HfVN₂ in P6̄m2, no. 187 was studied in PBE, where its electronic density of states near the Fermi level (within about 0.2 eV) equals 0.461 states/eV per atom and its average Fermi velocity equals 3.171 10⁵ m/s.
Within GFN1-xTB (tight binding), NbWS₄ in Cm, no. 8 (+2% isotropic strain within the (100) plane) is found to have an electronic density of states near the Fermi level (within about 0.2 eV) of 0.831 states/eV per atom and a mean in-plane stress σ_∥ (positive = tensile) of 3.315 GPa.
YBaCuRuO₅ in P4mm, no. 99 was studied in SCAN, where its electronic density of states near the Fermi level (within about 0.2 eV) equals 0.436 states/eV per atom and its maximum atom-resolved spin moment equals 0.000 Bohr magnetons.
L11 CuPt in R3̄m, no. 166 (using the NiPt cell parameters) was studied in AM05, where its electronic density of states near the Fermi level (within about 0.2 eV) equals 0.416 states/eV per atom and its average Fermi velocity equals 7.487 10⁵ m/s.
WP in P6₃mc, no. 186 was studied in SCAN, where its electronic density of states near the Fermi level (within about 0.2 eV) equals 0.639 states/eV per atom.
Na₂LaBiSb in P4/nmm, no. 129 was studied in PBEsol (remark: doubtful), where its electronic density of states near the Fermi level (within about 0.2 eV) equals 0.176 states/eV per atom.
TaNbC₂ in P3m1, no. 156 (using the TaNbN₂ cell parameters) was studied in PBEsol, where its electronic density of states near the Fermi level (within about 0.2 eV) equals 0.674 states/eV per atom.
Fe₃CoPtNi in P4mm, no. 99 was studied in PBEsol, where its electronic density of states near the Fermi level (within about 0.2 eV) equals 1.049 states/eV per atom, its DOS spin polarization near E_F equals -69.21 % and its maximum atom-resolved spin moment equals 2.820 Bohr magnetons.
Within r2SCAN, Pd2GeSi in Pmn21 is found to have an electronic density of states near the Fermi level (within about 0.2 eV) of 0.236 states/eV per atom.
Cu3Au-type TiPt₃ was studied in optB88-vdW (remark: doubtful), where its electronic density of states near the Fermi level (within about 0.2 eV) equals 0.365 states/eV per atom.
Within PBE, Sn5Sb in Cm is found to have an electronic density of states near the Fermi level (within about 0.2 eV) of 0.517 states/eV per atom.
TaVRu₂ in P4/mmm, no. 123 (-1.5% isotropic strain within the (001) plane) was studied in LDA, where its electronic density of states near the Fermi level (within about 0.2 eV) equals 0.890 states/eV per atom and its average Fermi velocity equals 3.813 10⁵ m/s.
Co₂Ag in P3̄m1, no. 164 was studied in LDA (VWN), where its electronic density of states near the Fermi level (within about 0.2 eV) equals 0.729 states/eV per atom, its average Fermi velocity equals 3.935 10⁵ m/s, its DOS spin polarization near E_F equals -55.23 % and its maximum atom-resolved spin moment equals 1.709 Bohr magnetons.
Pd₅AuSn₂ in Amm2, no. 38 was studied in optB88-vdW, where its electronic density of states near the Fermi level (within about 0.2 eV) equals 0.419 states/eV per atom.
YNiC₂ in Amm2, no. 38 ((001) in-plane biaxial strain of -3%, no out-of-plane cell relaxation) was studied in r2SCAN, where its electronic density of states near the Fermi level (within about 0.2 eV) equals 0.295 states/eV per atom, its average Fermi velocity equals 3.747 10⁵ m/s, its E(ε) − E(0) equals 28.23 meV per atom and its mean in-plane stress σ_∥ (positive = tensile) equals -13.20 GPa.
Within PBEsol, B2 ZrPd in Pm-3m is found to have an electronic density of states near the Fermi level (within about 0.2 eV) of 1.147 states/eV per atom and an average Fermi velocity of 4.982 10⁵ m/s.
Zr₂NbWC₄ in C2/m, no. 12 was studied in PBE, where its electronic density of states near the Fermi level (within about 0.2 eV) equals 0.333 states/eV per atom.
Li₂Br₃ in R3̄c, no. 167 (P = 6 GPa) was studied in LDA, where its electronic density of states near the Fermi level (within about 0.2 eV) equals 0.878 states/eV per atom.
WMo3C4 in Pmm2 (+2.4% biaxial strain in the (001) plane) was studied in rSCAN, where its electronic density of states near the Fermi level (within about 0.2 eV) equals 0.187 states/eV per atom.
Within PBE, BePbAs₂ in R3m, no. 160 ([112̄0] axis strained uniaxially by -2.4%) is found to have an electronic density of states near the Fermi level (within about 0.2 eV) of 0.130 states/eV per atom, an E(ε) − E(0) of 3.707 meV per atom and a tension-positive uniaxial stress of -1.977 GPa.
L12 FeNi3 in Pm-3m (+2% biaxial strain in the (001) plane, other dimensions held) was studied in PBEsol, where its electronic density of states near the Fermi level (within about 0.2 eV) equals 0.772 states/eV per atom, its DOS spin polarization near E_F equals -59.43 %, its maximum atom-resolved spin moment equals 2.877 Bohr magnetons, its E(ε) − E(0) equals 11.98 meV per atom and its mean in-plane stress σ_∥ (positive = tensile) equals 8.803 GPa. In the lab, unstrained FeNi3 (Cu3Au type (L1_2), Pm-3m) shows an ordered moment of 2.97 μB (for Fe, 298 K, neutron diffraction and magnetization).
Within PBE, an atomically thin sheet of LaI₂ (in-plane strain: +0.8%, biaxial) is found to have an electronic density of states near the Fermi level (within about 0.2 eV) of 0.399 states/eV per atom.
SnWSe₄ in P6̄m2, no. 187 was studied in rev-vdW-DF2, where its electronic density of states near the Fermi level (within about 0.2 eV) equals 0.319 states/eV per atom.
Ti₂P in P6̄2m, no. 189 was studied in r2SCAN, where its electronic density of states near the Fermi level (within about 0.2 eV) equals 0.813 states/eV per atom.
Within r²SCAN+rVV10, SnIn2Te4 in R-3m is found to have an electronic density of states near the Fermi level (within about 0.2 eV) of 0.283 states/eV per atom.
Within PBE, SrCdPCl in Pmm2, no. 25 (remark: doubtful) is found to have an electronic density of states near the Fermi level (within about 0.2 eV) of 0.061 states/eV per atom.
NbAlMo in P3m1, no. 156 was studied in PBE, where its electronic density of states near the Fermi level (within about 0.2 eV) equals 0.551 states/eV per atom and its average Fermi velocity equals 4.205 10⁵ m/s.
Within LDA, TiPtSe₄ in P3̄m1, no. 164 is found to have an electronic density of states near the Fermi level (within about 0.2 eV) of 0.292 states/eV per atom.
Within PBE, Nb2WCrN4 in Amm2 (+1% biaxial strain in the (001) plane) is found to have an electronic density of states near the Fermi level (within about 0.2 eV) of 0.368 states/eV per atom, a DOS spin polarization near E_F of 67.57 % and a maximum atom-resolved spin moment of 1.709 Bohr magnetons.
L12 YAl₃ was studied in PBE, where its electronic density of states near the Fermi level (within about 0.2 eV) equals 0.316 states/eV per atom and its average Fermi velocity equals 7.780 10⁵ m/s.
Within r2SCAN, HfV3N4 in Cmmm (on the lattice of HfTi3N4) is found to have an electronic density of states near the Fermi level (within about 0.2 eV) of 0.621 states/eV per atom, a DOS spin polarization near E_F of 64.54 % and a maximum atom-resolved spin moment of 1.758 Bohr magnetons.
WTiS₂Se₂ in P6̄m2, no. 187 was studied in PBE, where its electronic density of states near the Fermi level (within about 0.2 eV) equals 0.199 states/eV per atom.